Si: silicon with 1 B and 3 O added, and 1 Si removed, in charge state −1, structure 6a2f20; r2SCAN meta-GGA; energy referenced to the starting point -1.47 eV